With r²SCAN+rVV10, we obtain for o-HfO2 (Pca2₁, polar) ((011) film at -1% biaxial strain, uniform polarization reversal through the tetragonal structure) a cell volume per cation at the saddle point of 32.91 Å³ and a computed band gap (at the transition state) of 5.26 eV.